Calculated properties

- excess nitrogen atom in a-Ta₅₀N₃₂O₁₈, one supercell, top saddle on the easiest periodic (endless) path, surrounded by Ta at 1.95, 1.96, 2.02, 2.15 Å, no zero-point energy: PBEsol on rescaled r2SCAN geometries (remark: not checked against measurements; a site's energy may be too low, if the glass itself settled; a most stable site has a host atom moved to another place, and a lower one may have been missed; exchange with the host's own atoms wasn't searched, and may be easier; for H in metallic glasses such barriers are mostly above the measured ones; a learned potential made the glass) Ea for diffusion 2.91 eV
- excess boron atom in a-Ti₃₇Al₂₇C₃₆, in one cell, at the highest saddle of the easiest endless path, with nearby atoms Al 2.06, Al 2.10, Ti 2.20, Al 2.31 Å away, without zero-point energy: RPBE on rescaled r2SCAN geometries (remark: not checked against measurements; a most stable site has a host atom moved to another place, and a lower one may have been missed; for H in metallic glasses such barriers are mostly above the measured ones; a learned potential made the glass) Ea for diffusion 2.32 eV